{"compound": "amorphous InGaZnO_x (In/Ga/Zn molar ratio 5/1/3)", "system": "In atom (bonded to 6 O at 2.16 to 2.28 Å), pristine structure from quench run 1", "method": "DFT (r2SCAN)", "remark": "such values missed their lab check, which had only other elements; a learned potential made the glass", "quadrupole coupling C_Q of ¹¹⁵In [MHz]": -144, "field-gradient asymmetry η": 0.23}
{"compound": "amorphous-phase Ga2O3", "system": "O atom (neighbours Ga at 1.76 Å (which has 4 O), Ga at 1.84 Å (4 O), Ga at 2.31 Å (5 O); 2.77 Å from the defect) at an O vacancy (charge +2; the missing O was bonded to 3 Ga; nearest metals Ga at 2.1 Å, Ga at 2.4 Å, Ga at 3.0 Å, Ga at 3.2 Å and Ga at 3.5 Å)", "method": "r²SCAN with half a core hole", "remark": "such values missed their lab check; a learned potential made the glass; the structure isn't a minimum in HSE06; includes a lasting rearrangement of the glass", "shift of the onset of the O K-edge absorption (relative to the same atom without the defect) [eV]": 0.00, "shift of the centroid of the O K-edge absorption (relative to the same atom without the defect) [eV]": 0.03}
{"compound": "the reaction SiH3I* → SiH2I* + H* on Si/Ti-terminated C54-TiSi2(131) (axes a < b < c)", "method": "harmonic transition-state theory on RPBE//rev-vdW-DF2", "remark": "it probably has a faster way to split", "log10 of the forward rate constant in s⁻¹ (200 °C)": 13.0, "log10 of the forward rate constant in s⁻¹ (300 °C)": 13.1, "log10 of the forward rate constant in s⁻¹ (400 °C)": 13.1, "log10 of the backward rate constant in s⁻¹ (300 °C, per site at unit coverages)": 9.2, "log10 of the reaction probability per collision from the gas (300 °C)": 0.0}
{"compound": "reaction TiI* + H* → Ti* + HI* on Al-terminated γ-TiAl(110)", "method": "RPBE//rev-vdW-DF2", "remark": "this method puts whole depositions too far uphill", "reaction energy (each species adsorbed separately) [eV]": 2.45}
{"compound": "ruthenium interstitial in hydrogenated SiCN glass, 39 at.% hydrogen", "system": "charge state 0, averaged over the lowest-energy site in each cell", "method": "r²SCAN+rVV10 on r²SCAN geometries", "remark": "not checked against measurements; the glass is a bond-switching model; the glass settled further in some cells", "solution energy (against bulk Ru) [eV]": 2.17, "solution energy (against a free Ru atom) [eV]": -4.50}
{"compound": "monoclinic IGZO", "space_group": "P2/m, no. 10", "system": "Mn_Ga, ordered cation arrangement, net magnetization 3 μB (q = +1), 4 μB (q = 0)", "method": "DFT (r2SCAN)", "remark": "from an extrapolated curve; such values missed their lab check", "relaxation energy (charge +1, from the geometry of charge 0) [eV]": 0.99, "Huang Rhys factor (charge +1, from the geometry of charge 0)": 28}
{"compound": "bare Cu(111)", "system": "reaction TiBr4 → TiBr3* + Br*, 0.88 nm² cell, gas at 10 Pa", "method": "transition-state theory on r²SCAN+rVV10", "remark": "this method missed its lab check on sticking probabilities; a lower path may exist; a structure isn't fully relaxed", "Arrhenius activation energy of the reaction from the adsorbed state (250 °C) [eV]": 0.13, "log10 of the prefactor of the reaction from the adsorbed state in s⁻¹ (250 °C)": 12.6, "log10 of the rate constant of the reaction from the adsorbed state in s⁻¹ (250 °C)": 11.4, "log10 of the reverse rate constant in s⁻¹ (250 °C)": 10.7, "log10 of the forward rate per site in s⁻¹, ignoring the reverse reaction (250 °C)": 4.1}
{"compound": "pseudomorphic 2 ML Nb/Mo(110)", "method": "DFT (PBEsol)", "remark": "the added element's arrangement is assumed", "work function [eV]": 4.76}
{"compound": "In0.25Ga0.75N(0001) with H background coverage around the reaction site", "system": "reaction NH3(g) + CH3* → NH2* + CH4(g) (exchange with a surface group; the molecule's H atom bonds to the surface group's C atom, and the rest of the molecule stays on the surface) at a surface Ga atom, θ_H = 0.75 ML, neighbouring Ga site occupied by H, cell area 1.11 nm²", "method": "HSE06-D3(BJ)//r²SCAN+rVV10", "remark": "not checked against measurements; one random arrangement of the alloy", "adsorption energy before reaction (negative if bound) [eV]": -1.78, "reaction energy (from the separated reactants to the separated products) [eV]": -0.34, "reaction energy (from the separated reactants to the adsorbed products, before desorption) [eV]": -0.66, "desorption energy of the gaseous product [eV]": 0.32}
{"compound": "electron-impact fragmentation of CHBr3 gas into the cation CBr3⁺ and the atomic anion H⁻", "method": "ωB97M-V//ωB97X-D3(BJ)", "remark": "not checked against measurements", "thermochemical threshold energy at 0 K [eV]": 11.00}
{"compound": "TiN(100) (bare) vs. a-Si3N4 (NH2: 4.3 nm⁻², NH: 4.3 nm⁻²)", "system": "initial uptake of tricarbonyl(1,3-cyclohexadiene)ruthenium after the inhibitor butanethiol (100 Pa; a layer with a one-molecule gap in each cell wherever it stays), precursor partial pressure 10 Pa", "method": "transition-state theory on r²SCAN+rVV10 (no better than guessing on published processes)", "remark": "this method missed its lab check on sticking probabilities; first steps on ideal surfaces, not a film's selectivity; one patch of a glass that a learned potential made; the slab has a lower form; this approach missed its lab check on selectivity; uptake on TiN(100) is rough", "log10 of the uptake rate on TiN(100) over that on Si3N4 (150 °C)": -14.0, "log10 of the uptake rate on TiN(100) over that on Si3N4 (250 °C)": -11.7, "log10 of the uptake rate on TiN(100) over that on Si3N4 (350 °C)": -10.2}
{"compound": "silicon", "system": "(Se_Si–v_Si) defect complex, charge +1, spin 1/2, about Cs symmetry, nucleus: Si with 4 Si at 2.36 Å, 3.81 Å from the atom with the most spin", "method": "hybrid DFT (HSE06)", "net spin on the atom (in its Voronoi cell) [electrons]": 0.036, "net s spin on the atom (in its PAW sphere) [electrons]": 0.003, "net p spin on the atom (in its PAW sphere) [electrons]": 0.014, "net d spin on the atom (in its PAW sphere) [electrons]": 0.001}